Computed values

- clean Si(111)-2×2 with adatoms, band of the wag of SiH2 bonded to C and Si (mixed with the rock of CH3 bonded to Si; Si-C stretch of CH3 bonded to Si; one mode per cell) at the reacting site after the step SiH3CH3(g) → SiH2CH3* + H* (at an adatom and the nearest rest atom (bare Si and bare Si)), 1.5 nm² cell: PBEsol (remark: not checked against measurements; the product may have lower forms; rough, from few k-points) IR intensity per cell summed over both in-plane directions 2.3 km/mol
- SiO2(101) (α-cristobalite, 4.9 single silanols/nm²), band of the rock of CH3 bonded to C (mixed with the antisymmetric N-C stretch of CH3 bonded to N; the highest in wavenumber of 4 such; one mode per cell) at the reacting site after the step O-H* + Mo(NtBu)2(NMe2)2 → O-Mo(NtBu)2(NMe2)* + HNMe2, 1.6 nm² cell: r²SCAN+rVV10 (remark: not checked against measurements; the product may have lower forms) absolute IR intensity A per cell (E-field perpendicular to the surface) 0.9 km/mol